RuReTiSc₂BaGe (P4/nmm) by r²SCAN -> calculated VBM–CBM gap 0.00 eV
manganic oxide (Mn₂O₃) (R-3) by r2SCAN+U -> OER overpotential 0.77 V, Gibbs free energy change for converting adsorbed OH to adsorbed O 2.00 eV, ΔG_OH* 1.01 eV, absolute deviation of ΔG_O − ΔG_OH from 1.6 eV 0.40 eV